rev-vdW-DF2 predicts that H2S adsorbed on bare Pd(111) (coverage 0.95 per nm², intact) has a shortest bond from adsorbate S to surface Pd of 2.32 Å.